Simulation summary

HSE run on FeAc2N3 in Immm, no. 71, phosphorus substituting for nitrogen (P_N) (next to 2 Fe), 1 in 18 (remark: doubtful: it includes the strain energy of another functional's geometry) finished: substitution energy E_sub = 1.06 eV